DFT results

| formula | space group | method | energy of formation [eV/atom] |
|---|---|---|---|
| AgSeS | Pmn2$_1$, No. 31 | r2SCAN | -0.07 |
| ZrTeCl2 | Imm2 | r²SCAN+D4 | -1.54 |